We ran LDA on the (001) surface plane of beta-FeB (film 7.9 angstroms in thickness) (remark: doubtful: it includes the strain energy of another functional's geometry) and found that its specific surface energy is 3.73 J/m^2. We ran PBEsol on the (112̄0) surface plane of Ga₂AlP₃ in P3m1, no. 156 (film 7.7 angstroms in thickness) and found that its specific surface energy is 0.91 J/m^2. When the (112̄0) surface plane of LuCoTeSe in P3m1, no. 156 (film 7.5 angstroms in thickness) is calculated with revPBE (remark: doubtful: it includes the strain energy of another functional's geometry), the specific surface energy is 0.66 J/m^2. We ran WC on the (010) surface plane of Pt₂AuAg in C2/m, no. 12 (film 5.6 angstroms in thickness) (remark: doubtful: it includes the strain energy of another functional's geometry) and found that its specific surface energy is 2.06 J/m^2. We ran LAK on the (101̄0) surface plane of wurtzite ZnS (film 10.0 angstroms in thickness) (remark: doubtful: it includes the strain energy of another functional's geometry) and found that its specific surface energy is 0.54 J/m^2. When the (110) surface plane of half-Heusler NbFeSb (film 8.4 angstroms in thickness) is calculated with MACE-MPA-0+D3(BJ) (machine-learned potential), the specific surface energy is 2.31 J/m^2. When the (112̄0) surface plane of Nb₃VN₄ in P6̄m2, no. 187 (film 7.3 angstroms in thickness) is calculated with PBEsol, the specific surface energy is 2.85 J/m^2. We ran PBEsol on the (001) surface of Al in Fm-3m (16.1 Å film) and found that its specific surface energy is 1.16 J/m^2. In the lab, Al (fcc, Fm-3m) shows a mean surface energy of 1.169 J/m² (polycrystal, ultrasonic measurement). We ran PET-OMat-S (machine-learned potential) on the (112̄0) surface plane of InBP₂ in R3m, no. 160 (film 9.1 angstroms in thickness) and found that its specific surface energy is 0.06 J/m^2. When the (101̄0) surface plane of RuNi in R3̄m, no. 166 (film 5.3 angstroms in thickness) is calculated with r2SCAN (remark: doubtful: it includes the strain energy of another functional's geometry), the specific surface energy is 2.74 J/m^2. When the (112̄0) surface plane of CdSnAs₂ in R3̄m, no. 166 (film 6.0 angstroms in thickness) is calculated with optB88-vdW (remark: doubtful: it includes the strain energy of another functional's geometry), the specific surface energy is 0.68 J/m^2. When the (101̄0) surface plane of WN in P6₃mc, no. 186 (film 5.0 angstroms in thickness) is calculated with PBEsol, the specific surface energy is 1.39 J/m^2. We ran EAM (force field) on the (001) surface plane of 3C-Ag (film 8.0 angstroms in thickness) and found that its specific surface energy is 0.98 J/m^2. Experiment gives Ag (Fm-3m) a mean surface energy of 1.12 J/m² (solid at melting point). We ran PBE on the (112̄0) surface plane of ZnSiN₂ in R3m, no. 160 (film 4.6 angstroms in thickness) and found that its specific surface energy is 1.27 J/m^2. We ran PET-OMat-S (machine-learned potential) on the (112̄0) surface plane of TiTaC₂ in R3̄m, no. 166 (film 7.7 angstroms in thickness) and found that its specific surface energy is 3.27 J/m^2. When the (110) surface of Heusler MnNi2Sb in Fm-3m (6.3 Å film) is calculated with r²SCAN+rVV10 (remark: doubtful: it includes the strain energy of another functional's geometry), the specific surface energy is 1.31 J/m^2. We ran PBEsol on the (100) surface plane of D022 TaAl₃ in I4/mmm, no. 139 (film 3.9 angstroms in thickness) (remark: doubtful: it includes the strain energy of another functional's geometry) and found that its specific surface energy is 2.19 J/m^2. We ran PBE+U on the (001) surface plane of Li₂CrO₃ in C2/c, no. 15 (film 4.7 angstroms in thickness) (remark: doubtful: it includes the strain energy of another functional's geometry) and found that its specific surface energy is 1.03 J/m^2. When the (112̄0) surface plane of GeSi₃C₃Sn in P3m1, no. 156 (film 5.0 angstroms in thickness) is calculated with PBEsol, the specific surface energy is 1.22 J/m^2. We ran SCAN on the (10-10) surface of wurtzite GaP in P63mc (13.4 Å film) (remark: doubtful: it includes the strain energy of another functional's geometry) and found that its specific surface energy is 0.79 J/m^2. Experiment gives GaP (zinc-blende, F-43m) a surface energy of 1.9 J/m² ((110) face). We ran vdW-DF on the (100) surface plane of In₂GaAl₃As₆ in C2/m, no. 12 (film 6.8 angstroms in thickness) (remark: doubtful: it includes the strain energy of another functional's geometry) and found that its specific surface energy is 0.43 J/m^2. When the (010) surface plane of marcasite-type RuAs₂ (film 12.3 angstroms in thickness) is calculated with r2SCAN, the specific surface energy is 1.43 J/m^2. When the (110) surface plane of Mn in Fm3̄m, no. 225 (film 5.0 angstroms in thickness) is calculated with MEAM (force field), the specific surface energy is 1.48 J/m^2. When the (100) surface plane of TiTaSi₂ in Immm, no. 71 (film 3.5 angstroms in thickness) is calculated with PET-OMat-S (machine-learned potential), the specific surface energy is 1.90 J/m^2.